Simulation summary

crystal  method  remark  energy per atom referenced to the R3̄c structure [meV/atom]
ilmenite-type NbLiO₃  RPBE  doubtful: it includes the strain energy of another functional's geometry  -29.43